crystal, system, functional, remark, stable charge with the Fermi level at the VBM of amorphous Al2O3 [e], stable charge with the Fermi level at the CBM of amorphous Al2O3 [e]
oxygen-vacancy–hydrogen complex near the interface of an amorphous Al2O3 film on amorphous SiO2, "a-Al2O3 side of interface 1, d = 2.6 Å", DFT-r2SCAN, one site in one model; shallow levels aren't counted; the passivant doesn't stay bonded at the defect; includes a wider rearrangement of the stack; its depth differs with its charge, 3, -1